Computed values

Within PBEsol ΔSCF on r²SCAN+rVV10 geometries, a surface Al atom (bonded to 6 Ru and 3 Al, and to Cl of the adsorbate; level with the adsorbate-free surface's top heavy atom) beside reacted SiCl4 (split into Cl2Si (on Ru) and 2 × Cl (on Al and Ru)) on bare (110) face of RuAl (adsorbate coverage of 1.00 per nm²) (remark: its lab check passed, but had no case like this; other products may be lower) is found to have an Al 2p3/2 chemical shift referenced to the substrate's own Al 2p3/2 line of 0.72 eV.
A surface Al atom (bonded to 6 Ni and 4 Al, and to N of the adsorbate; level with the adsorbate-free surface's top heavy atom) beside intact adsorbed Co(CO)3(NO) on bare (110) face of NiAl (adsorbate coverage of 1.08 per nm²) was studied in r²SCAN ΔSCF on r²SCAN+rVV10 geometries (remark: its lab check passed, but had no case like this), where its Al 2p3/2 chemical shift referenced to the substrate's own Al 2p3/2 line equals -0.01 eV, its initial-state component of the Al 2p3/2 binding energy shift with respect to the substrate line equals 0.06 eV and its final-state relaxation term in BE(Al 2p3/2) − BE(substrate Al 2p3/2) equals -0.07 eV.
An Al atom (in AlCl; bonded to Cl, and to 2 O and Si of the surface) of reacted AlCl (turned into AlClHO (with OH from the slab, on O and Si)) on (101)-oriented α-cristobalite SiO₂ with a single-silanol surface concentration of 4.9 × 10¹⁴ cm⁻² (adsorbate coverage of 0.61 per nm²) was studied in PBEsol ΔSCF on r²SCAN+rVV10 geometries (remark: not checked against measurements; other products may be lower), where its core-level Al 2p3/2 binding-energy shift (relative to Al bonded to Cl in gaseous aluminium monochloride) equals -1.97 eV.
Within r²SCAN ΔSCF on r²SCAN+rVV10 geometries, a surface Al atom (bonded to 3 O, and to Cl of the adsorbate; 0.5 Å above the adsorbate-free surface's top heavy atom; one of 2 alike) beside the adsorbed product of the step HfCl3* → HfCl2* + Cl* (earlier: HfCl4 dissociates at its bond to Cl) on bare α-Al2O3(0001) (coverage 0.73 per nm²) (remark: its lab check passed, but had no case like this; the product may have lower forms) is found to have an Al 2p3/2 chemical shift referenced to the substrate's own Al 2p3/2 line of -0.70 eV, an initial-state component of the Al 2p3/2 binding energy shift with respect to the substrate line of -1.00 eV and a final-state relaxation term in BE(Al 2p3/2) − BE(substrate Al 2p3/2) of 0.30 eV.
A surface Al atom (bonded to 3 N, and to F of the adsorbate; 1.9 Å below the adsorbate-free surface's top heavy atom) beside reacted HF (split into F (on Al) and H (on N)) on AlN(0001) slab with a mixed top termination of 75% Al–NH₂ and 25% Al–NH₃ (adsorbate coverage of 1.00 per nm²) was studied in PBEsol ΔSCF on r²SCAN+rVV10 geometries (remark: its lab check passed, but had no case like this; the slab has an unscreened polarization field; the slab's own field lowers the top's lines by roughly 0.55 eV against the substrate's; other products may be lower), where its Al 2p3/2 chemical shift referenced to the substrate's own Al 2p3/2 line equals 0.02 eV.